Relaxed structures from a DFT study of Sn on Ga's site next to a vacancy of As in GaAs (F-43m)

They can include metastable forms, forms that only their symmetry keeps from distorting, and reference structures, such as a clean host or a free molecule. Many lattices were held, and may come from another functional. Learned potentials proposed many of the starting structures, and made any amorphous part.

A supercell with the defect (107 As, 107 Ga and 1 Sn atoms), relaxed in r2SCAN:
215
Lattice="0 0 -17.0037 17.0042 0 0 0 -17.0043 0" pbc="T T T"
Ga 0.048 -16.94 -16.988
Ga 8.475 -14.168 -16.991
Ga 5.708 -11.289 -16.964
Ga 8.522 -8.487 -16.997
Ga 5.679 -5.685 -16.993
Ga 11.359 -5.666 -17.002
Ga 16.999 -5.681 -17.001
Ga 2.861 -2.886 -16.96
Ga 8.532 -2.872 -16.977
As 1.644 -15.506 -15.808
As 7.06 -15.614 -15.612
As 12.754 -15.586 -15.589
As 4.28 -12.757 -15.636
As 9.913 -12.756 -15.585
As 15.609 -12.762 -15.601
As 1.421 -9.918 -15.592
As 7.112 -9.875 -15.56
As 12.757 -9.932 -15.588
As 4.251 -7.089 -15.581
As 9.941 -7.08 -15.58
As 15.582 -7.094 -15.586
As 1.403 -4.271 -15.576
As 7.099 -4.276 -15.573
As 12.769 -4.238 -15.587
As 9.927 -1.421 -15.583
As 15.619 -1.387 -15.598
As 4.257 -1.488 -15.534
Ga 0.125 -14.187 -14.292
Ga 2.832 -16.986 -14.231
Ga 14.188 -16.993 -14.176
Ga 5.681 -14.168 -14.197
Ga 11.331 -14.175 -14.171
Ga 2.844 -11.357 -14.205
Ga 14.183 -11.353 -14.174
Ga 8.508 -11.333 -14.164
Ga 0.003 -8.508 -14.171
Ga 11.348 -8.511 -14.166
Ga 2.837 -5.677 -14.16
Ga 8.519 -5.679 -14.153
Ga 14.176 -5.665 -14.17
Ga 0.004 -2.822 -14.17
Ga 11.349 -2.828 -14.163
Ga 8.486 -0.013 -14.186
Ga 5.674 -8.487 -14.15
Ga 5.695 -2.872 -14.14
As 4.256 -15.589 -12.78
As 9.91 -15.594 -12.762
As 15.65 -15.566 -12.817
As 1.435 -12.764 -12.778
As 7.087 -12.756 -12.759
As 12.755 -12.759 -12.757
As 4.254 -9.931 -12.766
As 15.589 -9.925 -12.757
As 12.757 -7.084 -12.753
As 15.59 -4.244 -12.755
As 1.424 -1.39 -12.777
As 12.765 -1.405 -12.752
As 9.926 -9.921 -12.746
As 1.416 -7.091 -12.749
As 7.092 -7.08 -12.731
As 4.252 -4.264 -12.738
As 9.927 -4.245 -12.745
As 7.089 -1.421 -12.745
Ga 0.003 -16.995 -11.354
Ga 2.848 -14.178 -11.353
Ga 14.196 -14.176 -11.366
Ga 0.005 -11.352 -11.355
Ga 2.838 -2.815 -11.353
Ga 5.665 -16.995 -11.345
Ga 11.335 -16.998 -11.337
Ga 8.501 -14.175 -11.341
Ga 5.67 -11.344 -11.341
Ga 11.34 -11.344 -11.332
Ga 2.836 -8.516 -11.343
Ga 8.506 -8.511 -11.324
Ga 14.173 -8.505 -11.339
Ga 0.001 -5.663 -11.339
Ga 5.67 -5.666 -11.313
Ga 11.34 -5.669 -11.332
Ga 8.509 -2.828 -11.323
Ga 14.173 -2.829 -11.335
As 1.42 -15.584 -9.927
As 7.082 -15.586 -9.918
As 12.752 -15.578 -9.92
As 4.25 -12.757 -9.923
As 9.915 -12.759 -9.917
As 15.588 -12.757 -9.927
As 1.415 -9.929 -9.928
As 7.084 -9.932 -9.915
As 12.752 -9.919 -9.92
As 4.251 -7.095 -9.917
As 9.919 -7.084 -9.915
As 15.587 -7.082 -9.923
As 1.418 -4.235 -9.931
As 7.085 -4.238 -9.903
As 12.754 -4.247 -9.918
As 4.252 -1.408 -9.921
As 9.92 -1.405 -9.907
As 15.589 -1.405 -9.926
Ga 2.836 -16.996 -8.506
Ga 8.496 -16.993 -8.484
Ga 14.166 -17 -8.506
Ga 0.003 -14.17 -8.51
Ga 5.665 -14.168 -8.5
Ga 11.306 -14.175 -8.476
Ga 8.498 -11.353 -8.49
Ga 2.833 -11.34 -8.506
Ga 14.163 -11.342 -8.509
Ga 5.666 -8.514 -8.502
Ga 11.333 -8.505 -8.499
Ga 17.001 -8.506 -8.514
Ga 2.829 -5.66 -8.52
Ga 8.502 -5.665 -8.497
Ga 14.168 -5.667 -8.504
Ga 5.669 -2.808 -8.487
Ga 11.337 -2.829 -8.499
Ga 17.001 -2.827 -8.509
As 4.249 -15.584 -7.08
As 15.587 -15.582 -7.085
As 1.409 -12.751 -7.087
As 7.071 -12.762 -7.063
As 12.745 -12.757 -7.084
As 4.244 -9.92 -7.086
As 9.915 -9.925 -7.084
As 15.577 -9.918 -7.095
As 1.41 -7.073 -7.104
As 7.086 -7.094 -7.09
As 12.749 -7.082 -7.086
As 4.257 -4.255 -7.091
As 9.917 -4.244 -7.082
As 15.582 -4.241 -7.09
As 1.421 -1.414 -7.085
As 7.074 -1.387 -7.053
As 12.747 -1.405 -7.083
As 9.855 -15.566 -7.022
Ga 11.318 -16.995 -5.664
Ga 14.162 -14.17 -5.665
Ga 2.856 -14.138 -5.676
Ga 11.317 -11.352 -5.663
Ga 5.661 -11.33 -5.661
Ga 16.996 -11.326 -5.676
Ga 2.829 -8.481 -5.69
Ga 8.501 -8.508 -5.665
Ga 14.158 -8.506 -5.671
Ga 5.671 -5.681 -5.673
Ga 11.333 -5.663 -5.667
Ga 16.992 -5.67 -5.681
Ga 2.821 -2.858 -5.682
Ga 8.503 -2.822 -5.664
Ga 14.163 -2.826 -5.671
Ga 16.998 -0.005 -5.674
Ga 5.684 -16.94 -5.62
Ga 8.38 -14.187 -5.543
As 15.585 -12.751 -4.26
As 1.384 -9.864 -4.284
As 12.744 -9.929 -4.253
As 4.251 -7.087 -4.255
As 9.923 -7.091 -4.252
As 15.568 -7.073 -4.258
As 1.415 -4.263 -4.253
As 7.096 -4.271 -4.265
As 12.741 -4.235 -4.25
As 4.302 -1.459 -4.258
As 1.423 -15.555 -4.245
As 12.745 -15.584 -4.248
As 9.894 -12.764 -4.233
As 4.221 -12.714 -4.241
As 7.08 -9.918 -4.247
As 9.895 -1.39 -4.244
As 15.587 -1.414 -4.247
As 6.864 -15.506 -4.024
Ga 2.644 -0.24 -3.024
Ga 2.785 -11.277 -2.884
Ga 8.441 -16.986 -2.836
Ga 14.166 -16.996 -2.832
Ga 11.319 -14.178 -2.82
Ga 16.996 -14.138 -2.812
Ga 8.467 -11.357 -2.824
Ga 14.166 -11.34 -2.835
Ga 5.662 -8.505 -2.827
Ga 11.329 -8.516 -2.832
Ga 16.982 -8.482 -2.839
Ga 2.834 -5.681 -2.834
Ga 8.512 -5.677 -2.831
Ga 14.152 -5.66 -2.839
Ga 5.712 -2.886 -2.808
Ga 16.99 -2.858 -2.847
Ga 11.319 -2.815 -2.83
Ga 5.203 -14.102 -2.429
As 9.893 -15.589 -1.412
As 15.592 -15.584 -1.42
As 7.036 -12.757 -1.388
As 12.749 -12.757 -1.418
As 1.428 -12.714 -1.447
As 4.249 -9.923 -1.419
As 9.905 -9.931 -1.414
As 15.587 -9.92 -1.424
As 1.413 -7.087 -1.417
As 7.091 -7.089 -1.417
As 12.755 -7.095 -1.418
As 4.256 -4.274 -1.412
As 9.934 -4.264 -1.416
As 15.581 -4.255 -1.411
As 1.409 -1.46 -1.366
As 7.138 -1.488 -1.411
As 12.751 -1.408 -1.416
Ga 3.239 -14.102 -0.465
Sn 5.341 -16.833 -0.328
Ga 11.327 -16.995 -0.003
Ga 14.173 -14.168 -0.003
Ga 0.007 -11.331 -0.007
Ga 11.331 -11.344 0.001
Ga 2.841 -8.505 -0.006
Ga 14.17 -8.514 -0.003
Ga 14.185 -2.808 0.001
